First-principles data

We ran r2SCAN (on a learned potential's structures, which DFT didn't relax again where its forces were small, with any size correction from that potential's own relaxations) on rhombohedral LaOF (ion: F, by: vacancy, directions: 1) and found that its migration barrier for F by vacancies is 0.31 eV.